Computed values

trigonal Ba₂InPt₄Sn (P3̄m1), neutral vacancy on the Pt sublattice (V_Pt) (next to 3 In and 3 Pt), 32-atom cell
functional: MVS
density of states N(E) averaged over approximately EF ± 0.4 eV: 0.457 states/eV per atom

triclinic AgAl₄Co₄Cu₅ (P1̄)
functional: r²SCAN
density of states N(E) averaged over approximately EF ± 0.4 eV: 0.606 states/eV per atom

monoclinic Al₅CoCu₃ (C2), Hg atom occupying an Al lattice site (Hg_Al) (next to 4 Cu), 1 in 20
functional: HSE06
remark: doubtful: the cells may be in different spin or electronic states, so their differences needn't come from the stated change
density of states N(E) averaged over approximately EF ± 0.4 eV: 0.277 states/eV per atom
spin polarization around the Fermi energy: -1.77 %
net μ_spin per cell: 7.831 μ_B
max. atomic spin moment ms: 2.043 μ_B

HfSe₆TiV, sheet
functional: HSE06
density of states N(E) averaged over approximately EF ± 0.4 eV: 0.204 states/eV per atom
spin polarization around the Fermi energy: 39.09 %
max. atomic spin moment ms: 1.702 μ_B

tetragonal Ta₂Si (ditantalum silicide) (I4/mcm), Ti atom occupying a Ta lattice site (Ti_Ta), 1 in 16
functional: GGA-PBEsol
density of states N(E) averaged over approximately EF ± 0.4 eV: 0.595 states/eV per atom

tetragonal Al₂CuNb (P4/mmm), neutral vacancy on the Al sublattice (V_Al), 32-atom cell
functional: GGA-PBEsol
density of states N(E) averaged over approximately EF ± 0.4 eV: 0.359 states/eV per atom

tetragonal AuInSn (P4₂/mmc)
functional: optB88-vdW
density of states N(E) averaged over approximately EF ± 0.4 eV: 0.374 states/eV per atom

β-molybdenum digermanide, Cd atom occupying a Ge lattice site (Cd_Ge), 1 in 18
functional: HSE12s
density of states N(E) averaged over approximately EF ± 0.4 eV: 0.272 states/eV per atom

hexagonal In₃Sc₁₀Te₃ (P6̄2m), Sn atom occupying an In lattice site (Sn_In), 1 in 6
functional: HSE12s
density of states N(E) averaged over approximately EF ± 0.4 eV: 0.629 states/eV per atom

Heusler AlCo₂Ta, vanadium atom occupying a Ta lattice site, 1 in 8
functional: LDA
density of states N(E) averaged over approximately EF ± 0.4 eV: 0.790 states/eV per atom
spin polarization around the Fermi energy: -1.56 %
net μ_spin per cell: 12.79 μ_B
max. atomic spin moment ms: 0.787 μ_B

MgLaAg (P31m), Pt substituting for Ag (next to 3 La and 6 Mg), 1 in 9
functional: GGA-PBEsol
density of states N(E) averaged over approximately EF ± 0.4 eV: 0.966 states/eV per atom

cubic Nb₃Ru (Fm3̄m), neutral H interstitial (Hᵢ), 32-atom cell
functional: r²SCAN
density of states N(E) averaged over approximately EF ± 0.4 eV: 0.547 states/eV per atom

tetragonal Al₈NiSc₂ (P4/mmm), neutral interstitial Ni (Niᵢ), 44-atom cell
functional: GGA-PBEsol
density of states N(E) averaged over approximately EF ± 0.4 eV: 0.351 states/eV per atom

BaCuBi (P-6m2), Cd substituting for Cu, 1 in 8
functional: LDA
density of states N(E) averaged over approximately EF ± 0.4 eV: 0.413 states/eV per atom

monoclinic AgGe₄Pd₃Pt₈ (Cm)
functional: HISS+SOC
density of states N(E) averaged over approximately EF ± 0.4 eV: 0.242 states/eV per atom

tetragonal GaMgPt₅ (P4/mmm), As atom occupying a Ga lattice site (As_Ga), 1 in 4
functional: HSE06
density of states N(E) averaged over approximately EF ± 0.4 eV: 0.526 states/eV per atom

cubic CoV₃ (Pm3̄n)
functional: SG4
density of states N(E) averaged over approximately EF ± 0.4 eV: 1.053 states/eV per atom

rhombohedral Cr₂Hf₂N₅Zr (R3̄m), neutral vacancy on the N sublattice (V_N) (next to 6 Cr), 40-atom cell
functional: GGA-PBEsol
density of states N(E) averaged over approximately EF ± 0.4 eV: 0.430 states/eV per atom
spin polarization around the Fermi energy: 11.50 %
net μ_spin per cell: 17.09 μ_B
max. atomic spin moment ms: 2.138 μ_B

tetragonal GaSi₂Ta₅ (I4/mcm), neutral vacancy on the Ga sublattice (V_Ga), 32-atom cell
functional: r²SCAN
density of states N(E) averaged over approximately EF ± 0.4 eV: 0.397 states/eV per atom

tetragonal Mg₈YZn₄ (I4/mmm), Cd atom occupying a Mg lattice site (Cd_Mg) (14-fold site), 1 in 32
functional: HSE12s
density of states N(E) averaged over approximately EF ± 0.4 eV: 0.307 states/eV per atom

orthorhombic Ga₂SiTa₅ (Fmmm)
functional: AM05
density of states N(E) averaged over approximately EF ± 0.4 eV: 0.420 states/eV per atom

trigonal TaSi₂ (tantalum disilicide) (P3₂12), Ru atom occupying a Si lattice site (Ru_Si), 1 in 18
functional: HSE06
density of states N(E) averaged over approximately EF ± 0.4 eV: 0.295 states/eV per atom

MoNi5 (F-43m), V substituting for Mo, 12.5% V
functional: MS-PBEl
density of states N(E) averaged over approximately EF ± 0.4 eV: 0.962 states/eV per atom

tetragonal Ag₄As₂Ba (P4₂/mnm), Se atom occupying an As lattice site (Se_As), 1 in 8
functional: r2SCAN+SOC
density of states N(E) averaged over approximately EF ± 0.4 eV: 0.198 states/eV per atom

rhombohedral C₄CrNbTa₂ (R3m), Mn atom occupying a Nb lattice site (Mn_Nb), 1 in 4
functional: HSE06
density of states N(E) averaged over approximately EF ± 0.4 eV: 0.236 states/eV per atom
spin polarization around the Fermi energy: 13.65 %
net μ_spin per cell: 13.98 μ_B
max. atomic spin moment ms: 3.739 μ_B

cubic Re₇Si₆U₄ (Im3̄m)
functional: GGA-PBEsol
density of states N(E) averaged over approximately EF ± 0.4 eV: 0.879 states/eV per atom

orthorhombic GeSi₃TiZr (C222₁)
functional: BLYP
density of states N(E) averaged over approximately EF ± 0.4 eV: 0.401 states/eV per atom

tetragonal CaGaSiZn₂ (I4̄m2), Cd atom occupying a Ga lattice site (Cd_Ga), 1 in 5
functional: r2SCAN+SOC
density of states N(E) averaged over approximately EF ± 0.4 eV: 0.249 states/eV per atom

triclinic Ge₂S₃Sb (P1̄), Se atom occupying a Sb lattice site (Se_Sb), 1 in 6
functional: r²SCAN
density of states N(E) averaged over approximately EF ± 0.4 eV: 0.171 states/eV per atom

orthorhombic Al₅Ge (Cmmm), neutral Ge antisite on the Al site (Ge_Al) (site 1 of 3), 36-atom cell
functional: r²SCAN
density of states N(E) averaged over approximately EF ± 0.4 eV: 0.373 states/eV per atom

tetragonal Nb₅Pd₂ (I4/mmm), neutral C interstitial (Cᵢ), 35-atom cell
functional: r²SCAN
density of states N(E) averaged over approximately EF ± 0.4 eV: 0.818 states/eV per atom

tetragonal Ga₄InLa₂Pt₃ (P4̄m2), neutral interstitial Pt (Ptᵢ), 30-atom cell
functional: r²SCAN
density of states N(E) averaged over approximately EF ± 0.4 eV: 0.474 states/eV per atom